Simulation summary

Task: estimate the SCAN+rVV10 result for Li2HgGeS2Se2 (Fmm2) (-2% biaxial strain in the (001) plane).
Answer: me* 0.19 m_0

Task: estimate the r2SCAN+rVV10 result for ZnSn3O4 (P4mm).
Answer: me* 0.44 m_0

Task: estimate the MS-B86bl result for trigonal ordered KTaSe1.5S0.5 (P3m1) (remark: doubtful).
Answer: me* 0.75 m_0

Q: What does r²SCAN give for rhombohedral MgCd6S7 (R3m) (+1.5% biaxial strain in the (0001) plane, other dimensions held)?
A: The me* is 0.17 m_0.